{"compound": "Ba3SrO8", "space_group": "Immm, #71", "method": "HSE06", "remark": "doubtful: the cell and its end members may not have kept one structure", "energy of mixing from BaO2 and SrO2 in the I4/mmm structure [meV/atom]": 12.71}
{"compound": "NbVSe4", "space_group": "C2/m, #12", "method": "HSE12s", "magnetic moment [μB/atom]": 0.33}
{"compound": "IrCo (0 1 0)", "space_group": "Pnma, #62", "system": "film 8.4 angstroms in thickness", "method": "HISS", "magnetic moment [μB/atom]": 1.46}
{"compound": "PtPd2Al", "space_group": "Fmmm, #69", "system": "neutral aluminum-on-palladium antisite (12-fold site), 32-atom cell, μ_i = μ_i(pure element)", "method": "OFR2", "remark": "doubtful: it includes the strain energy of another functional's geometry", "formation energy [eV]": -1.24}
{"compound": "VGa2Al8 (0 0 1)", "space_group": "P-1, #2", "system": "film 13.9 angstroms in thickness", "method": "PBEsol", "work function [eV]": 4.34}
{"compound": "AgSe2O5", "space_group": "P-1, #2", "method": "HSE06+D3(BJ)", "calculated widest gap near the Fermi level [eV]": 2.546, "calculated gap between filled and empty levels [eV]": 0.000}
{"compound": "V3Fe2 (1 0 1)", "space_group": "P4/mmm, #123", "system": "film 11.2 angstroms in thickness", "method": "r²SCAN+rVV10", "remark": "doubtful", "work function [eV]": 4.13}
{"compound": "Te", "space_group": "Pm-3m, #221", "system": "substitutional indium dopant, on 1 of 64 sublattice sites", "method": "PBEsol+D3(BJ)", "density of states within about 0.4 eV of the Fermi level [states/eV per atom]": 0.591}